Q: What does DFT-LDA give for ZrO₂ (polar orthorhombic, No. 29) doped with Y and W on 12.5% and 6.25% of the cation sites respectively (fully relaxed, one Zr₂₆Y₄W₂O₆₄ special quasirandom structure (SQS), single-domain, x_1 along the long axis and x_3 along P, with P referenced to fluorite) (remark: not checked against measurements)?
A: The piezoelectric charge constant d33 is -4.1 pm/V, the piezoelectric charge constant d31 is -1.8 pm/V, the piezoelectric charge constant d32 is -2.9 pm/V, the piezoelectric charge constant d15 is -2.4 pm/V, the piezoelectric charge constant d24 is 9.6 pm/V and the effective thin-film piezoelectric constant d33,f, clamped in plane, along c is -5.66 pm/V.

Q: What does HISS give for low-density a-InGaZnO₄ containing one V_O, ρ = 4.75 g cm⁻³ (sample-averaged value) (remark: a learned potential made the glass; not checked against measurements)?
A: The long-range Em from the lowest-energy site in the +2 charge state is 1.76 eV.